Computed values

| formula | symmetry | system | functional | remark | highest-frequency Γ mode without LO–TO splitting [1/cm] |
|---|---|---|---|---|---|
| InSb3SeTe5 | R3m | - | r2SCAN+D3(BJ) | without LO-TO splitting | 179 |
| Al3NiRh2Ti2Hf | Amm2, orthorhombic | - | PBEsol | without LO-TO splitting | 346 |
| Bi2S3 | R-3c, rhombohedral | under uniaxial strain of -0.8% in the [0001] direction | r2SCAN | without LO-TO splitting | 288 |
| ordered ZrS0.5Se0.5Te | P3m1, trigonal | - | r2SCAN+D3(BJ) | without LO-TO splitting | 290 |